Simulation summary

[HSE] LiPdRhI6 (Fdd2): calculated band-gap energy = 1.18 eV
[r2SCAN+U] SrMgCo2O6 (C2/c): crystal density = 4.26 g cm⁻³